Calculated properties

r²SCAN predicts that In3GaAl3P7 (R3m) has a mass density of 3.727 g/cc, a ⟨dNN⟩ of 2.412 Å, a cell length a of 3.996 Å, a c-axis lattice parameter of 68.80 Å and an average distance from the P site to its 4 nearest neighbors of 2.452 Å.
r²SCAN predicts that CrMoCo8 (P4/m) (remark: doubtful) has a mass density of 8.962 g/cc, a ⟨dNN⟩ of 2.475 Å, a cell length a of 5.732 Å, a c-axis lattice parameter of 3.493 Å and an average distance from the Co site to its 12 nearest neighbors of 2.531 Å.
r²SCAN gives orthorhombic AlSbO4 (No. 65) a mass density of 5.782 g/cc, a ⟨dNN⟩ of 1.926 Å, a cell length a of 6.286 Å, a lattice parameter b of 6.446 Å, a c-axis lattice parameter of 3.016 Å and an average distance from the Sb site to its 6 nearest neighbors of 1.979 Å.
HSE06 predicts that monoclinic Cs5RbCl2Br4 (No. 12) has a mass density of 3.390 g/cc, a ⟨dNN⟩ of 3.525 Å, a cell length a of 8.828 Å, a lattice parameter b of 15.25 Å, a c-axis lattice parameter of 8.825 Å and a conventional unit-cell parameter β of 109.9 deg.